* rhombohedral ZnInGaO4 (space group No. 160), Ir_Zn defect, ordered host, 1×10²⁰ defects per cm³ in charge state +3, excluding free-carrier scattering: HSE06 (partly with r2SCAN force constants) + T-matrix and Boltzmann transport (remark: the same calculation in r2SCAN missed its lab check on dopants that give free carriers; the defect's scattering is probably a little low; the real, disordered material conducts heat much less well) lattice thermal conductivity perpendicular to the c axis at room temperature 18.1 W/(m K), c-axis lattice thermal conductivity κL at room temperature 13.3 W/(m K)